BaNi₃ (10-10) surface (#166), 11.7 Å thick / r2SCAN+rVV10 / density of states within about 0.2 eV of the Fermi level 0.965 states/eV per atom
Sc8PdCu2 (C2/m), (110) surface, 13.4 Å film / HSE06 hybrid DFT / density of states within about 0.2 eV of the Fermi level 0.710 states/eV per atom